Calculated properties

| Formula | Symmetry | Case | Method | Remark | Result | measured |
|---|---|---|---|---|---|---|
| gas-phase dissociative ionization e⁻ + Zr(vinyl)4 → Zr(vinyl)3 + C2H3⁺ + 2 e⁻ | - | - | B2GP-PLYP-D3(BJ)//ωB97X-D3(BJ) | not checked against measurements | thermodynamic energy threshold E_thr at 0 K 11.90 eV | - |
| bond-breaking step that turns adsorbed AlHF into adsorbed AlH plus fluorine adatom on Al/Co-terminated CoAl(110) | - | - | rev-vdW-DF2 | - | Al–F distance in the transition state, breaking bond 2.72 Å; abs(ν_imag) at the TS, rigid slab 126 cm^-1; Q_ads^TS (Bader, net) 0.05 e; change in forward activation energy on including zero-point energy -0.02 eV | - |
| W (110), bare | - | HfCl4 adsorbed on a full inhibitor layer of benzaldehyde (bound by benzaldehyde → C7H5O* + ½ H2; 2.0 per nm²), less one molecule per cell,, A = 1.48 nm² per cell | transition-state theory on optB88-vdW//r2SCAN+rVV10 | not checked against measurements; with estimated vibrations | Ea(molecular desorption, 250 °C) in the Arrhenius rate law 2.58 eV; log10 k_des (k_des in s⁻¹) for desorption of the intact molecule at 150 °C -12.4; log10 k_des (k_des in s⁻¹) for desorption of the intact molecule at 250 °C -6.5; log10 k_des (k_des in s⁻¹) for desorption of the intact molecule at 350 °C -2.5 | - |
| F⁺ fragment ion production via e⁻ + SnFI2 → SnI2 + F⁺ + 2e⁻ in the gas phase | - | - | ωB97M-V//ωB97X-D3(BJ) | not checked against measurements | thermodynamic energy threshold E_thr at 0 K 20.61 eV | - |
| native cobalt oxide, modelled as wurtzite CoO(0001) with 5.7 bridging OH/nm² | - | reaction Ru(dmbd)(CO)3 → C9H9O3Ru* + H* (by C-H scission; Ru(dmbd)(CO)3 = tricarbonyl(2,3-dimethylbutadiene)ruthenium), surface cell area 1.40 nm², p = 10 Pa | transition-state theory on HSE06-D3(BJ)//r2SCAN+rVV10 | r2SCAN+rVV10 missed its lab check on sticking probabilities; a by-product's leaving isn't counted; a lower path may exist; the product can fall back, so it assumes a further step that takes 1 s; with estimated vibrations | log10 of the site-normalized net reaction rate in s⁻¹ at 150 °C, with competing channels neglected -14.2; log10 of the site-normalized net reaction rate in s⁻¹ at 250 °C, with competing channels neglected -14.4; log10 of the site-normalized net reaction rate in s⁻¹ at 350 °C, with competing channels neglected -14.5; log10 of the site-normalized net reaction rate in s⁻¹ at 450 °C, with competing channels neglected -14.6 | - |
| uncovered Re(0001) surface | - | etch step CH3Cl(g) → CH3 (on 3 Re) + Cl (on 3 Re) (CH3Cl breaking its C-Cl bond), surface area of 1.05 nm² per cell | RPBE//r2SCAN+rVV10 | not checked against measurements; its electronic state is in doubt | pre-reaction adsorption energy, negative for a bound state 0.06 eV | - |
| SF4 on Si(100)(2×1) with a single OH and a single H on each dimer, the OH groups aligned on one side of the row | - | coverage 0.85 per nm², reacted: split into SF2 (unbound) and 2 × F (on Si), 2 S-F bonds opened | r2SCAN+rVV10 | not checked against measurements; other products may be lower | energy of reactive adsorption from the gas phase, negative for exothermic adsorption -2.28 eV | - |
| gas-phase reaction CoCl2(AsH3) → CoCl2 + AsH3 | - | - | a collision-limit estimate on ωB97M-V//PBE0-D3(BJ) | not checked against measurements | log₁₀ of the upper-bound high-pressure-limit rate coefficient in s⁻¹ at 200 °C 10.9; log₁₀ of the upper-bound high-pressure-limit rate coefficient in s⁻¹ at 300 °C 11.7; log₁₀ of the upper-bound high-pressure-limit rate coefficient in s⁻¹ at 400 °C 12.3 | - |
| In-Ga-Zn oxide (amorphous, 2:1:2 metal atomic ratio) | - | O atom (bonded to 1 In and 2 Ga; 3.19 Å from the defect) at an O vacancy (charge +2; the missing O was bonded to 2 In and 2 Zn; nearest metals In at 2.4 Å, Zn at 2.7 Å, In at 2.8 Å, Zn at 3.2 Å and In at 3.6 Å) | r²SCAN | such values missed their lab check; a learned potential made the glass; includes a lasting rearrangement of the glass | ¹⁷O quadrupole coupling C_Q (eQV_zz/h) 4.21 MHz; EFG asymmetry parameter η 0.62 | - |
| amorphous Ta2O5 with 4.7×10¹⁴ OH/cm² | - | MoO2Cl2 adsorbed on a full inhibitor layer of acetic acid (bound by AcOH + OH* → C2H3O2* + H2O; 3.9 per nm²), A = 1.27 nm² per cell | transition-state theory on HSE06-D3(BJ)//r2SCAN+rVV10 | not checked against measurements; one patch of a glass that a learned potential made; the slab has a lower form; with estimated vibrations | Ea(molecular desorption, 400 °C) in the Arrhenius rate law 1.40 eV; log10 k_des (k_des in s⁻¹) for desorption of the intact molecule at 250 °C 5.4; log10 k_des (k_des in s⁻¹) for desorption of the intact molecule at 400 °C 8.4; log10 k_des (k_des in s⁻¹) for desorption of the intact molecule at 550 °C 10.3 | - |
| HfF4(100) | - | ligand transfer F* + SiCl(CH3)3 → Cl* + SiF(CH3)3, which hands Cl to a top Hf atom (originally bonded to 6 F), 1.52 nm² cell | r2SCAN+rVV10 | - | atomic charge of the reacting Hf atom at the transition state from Bader analysis 2.89 e; atomic charge of the reacting F atom at the transition state from Bader analysis -0.78 e; atomic charge of the reacting Si atom at the transition state from Bader analysis 2.88 e; atomic charge of the reacting Cl atom at the transition state from Bader analysis -0.64 e | - |
| the reaction CH2CCHCH* → CHCHCCH* + H* on Rh(111) | - | - | harmonic transition-state theory on rev-vdW-DF2 | this method missed its lab check on barriers | 200 °C forward rate constant, log10(k/s⁻¹) 8.3; 300 °C forward rate constant, log10(k/s⁻¹) 9.1; 400 °C forward rate constant, log10(k/s⁻¹) 9.7; log10 kb (s⁻¹ per site, unit coverages) at 300 °C 7.7 | - |
| tungsten disilicide | I4/mmm | - | RPBE on r2SCAN geometries | - | enthalpy of formation -0.30 eV atom⁻¹ | formation enthalpy -92 kJ/mol (MoSi2-type, C11b, 298 K) |
| In-Ga-Zn oxide (amorphous, 1:3:6 metal atomic ratio) | - | O vacancy (charge +1; the missing O was bonded to 1 In, 1 Ga and 2 Zn; nearest metals Zn at 1.8 Å, Zn at 1.9 Å, Ga at 2.3 Å, In at 2.5 Å and Zn at 2.8 Å) | HSE06 | not checked against measurements; a learned potential made the glass | energy above the average of the two neighbouring charge states (positive values indicate a form that is never stable) 0.94 eV | - |
| gas-phase dissociative electron attachment e⁻ + Ru(acac)2(CO) → Ru(acac)(CO)⁻ + acac | - | acac: acetylacetonato | B2GP-PLYP-D3(BJ)//ωB97X-D3(BJ) | not checked against measurements; a ground state's spin is unsure | thermodynamic energy threshold E_thr at 0 K 2.55 eV | - |
| W_4 on clean TiN(100) | - | lowest-energy structure found, unreacted with the surface | PBEsol | the same calculation in r2SCAN+rVV10 missed its lab check | binding energy per atom relative to isolated adatoms (positive = bound) 2.56 eV; energy to remove one atom from the cluster as an isolated adatom 4.47 eV; E_form per atom (vs. bulk metal) 2.54 eV; binding energy per atom relative to free atoms (positive = bound) 6.61 eV; E_frag (2 + 2 atoms, fragments adsorbed) 4.04 eV | - |